Simulation summary

Q: What does r2SCAN give for Sn4In4Cd [Cm, No. 8] (remark: doubtful: the cell and its end members may not have kept one structure)?
A: The formation energy referenced to the I4/mmm phases of CdIn8 and CdSn8 is -2.450 meV/atom.